First-principles data

With PET-OMAD-S (machine-learned potential), we obtain for a 2D sheet of PdTa2S5Se (uniaxial strain ε_xx = +1%, x ∥ shortest lattice vector) a strain energy of 1.021 meV atom⁻¹ and a uniaxial membrane stress (negative in compression) of 0.971 N/m.

With PET-MAD-S 1.6+D3(BJ) (machine-learned potential), we obtain for wurtzite gallium nitride (P63mc) (+2.4% biaxial strain parallel to (11-20)) a strain energy of 15.80 meV atom⁻¹ and a mean in-plane stress (negative in compression) of 9.141 GPa.

With PET-MAD-S 1.6 (machine-learned potential), we obtain for Mo3Mn3Pt2 (P-6m2) (uniaxial strain ∥ [1-100]: +2.4%) a strain energy of 4.965 meV atom⁻¹ and an applied uniaxial stress (σ > 0 for tension) of 4.910 GPa.

Calculations on In3GaSe2S2 (R3m) (+1.6% biaxial strain parallel to (0001)) with MACE-MPA-0+D3(BJ) (machine-learned potential) yield a strain energy of 4.305 meV atom⁻¹ and a mean in-plane stress (negative in compression) of 1.533 GPa.

Calculations on calcite-type gallium borate (+3% biaxial strain parallel to (0001)) with MACE-MPA-0 (machine-learned potential) yield a strain energy of 22.39 meV atom⁻¹ and a mean in-plane stress (negative in compression) of 12.69 GPa.

With DFT-PBEsol, we obtain for Al3GaN4 (Pm-3m) (+0.75% biaxial strain parallel to (001)) a strain energy of 1.276 meV atom⁻¹ and a mean in-plane stress (negative in compression) of 3.249 GPa.

With PET-MAD-S 1.6 (machine-learned potential), we obtain for B3 zinc oxide (-1% biaxial strain parallel to (111)) a strain energy of 1.987 meV atom⁻¹ and a mean in-plane stress (negative in compression) of -2.603 GPa.

Calculations on Ta2Nb2Si3Ge (Pm) (+0.75% biaxial strain parallel to (001)) with PET-OMat-S (machine-learned potential) yield a strain energy of 0.725 meV atom⁻¹ and a mean in-plane stress (negative in compression) of 0.944 GPa.

Calculations on VPbS2 (P63/mmc) (-3% biaxial strain in the (11-20) plane, other dimensions held) with DFT (r2SCAN) yield a strain energy of 26.74 meV atom⁻¹ and a mean in-plane stress (negative in compression) of -7.426 GPa.

Calculations on Mg3SbBi (P3m1) (+1.6% biaxial strain in the (0001) plane, other dimensions held) with DFT (r2SCAN) yield a strain energy of 4.748 meV atom⁻¹ and a mean in-plane stress (negative in compression) of 1.690 GPa.

With GFN1-xTB (tight binding), we obtain for alpha-silicon nitride (P31c) (-2.4% biaxial strain parallel to (0001)) a strain energy of 14.58 meV atom⁻¹ and a mean in-plane stress (negative in compression) of -8.585 GPa.

Calculations on Hf2NbN3 (I4/mmm) (uniaxial strain ∥ [001]: +1.2%) with MACE-MPA-0 (machine-learned potential) yield a strain energy of 2.126 meV atom⁻¹ and an applied uniaxial stress (σ > 0 for tension) of 4.832 GPa.